Calculated properties

Formula & Space group & Functional & Electron effective mass [electron masses] \\
\hline
monoclinic SnGa2Al2Sb2Te & C2, no. 5 & r²SCAN & 0.16 \\
rhombohedral ZnSiN2 & R3m, no. 160 & GGA-PBEsol & 0.22 \\
rhombohedral Se4O9 & R-3, no. 148 & OFR2 & 1.67 \\
tetragonal Ga2In2BAs5 & I-4m2, no. 119 & LAK & 0.07 \\
orthorhombic SnGa2ZnN4 & Pmm2, no. 25 & mBJ & 0.17 \\
trigonal Ta2TiBaO8 & P-3m1, no. 164 & r2SCAN+rVV10 & 1.41 \\
rhombohedral Zn3Be2S3Te2 & R3m, no. 160 & HSE06 & 0.23 \\
tetragonal ordered Mg0.5Cd0.25Zn0.25O & P4mm, no. 99 & GGA-PBEsol & 0.25 \\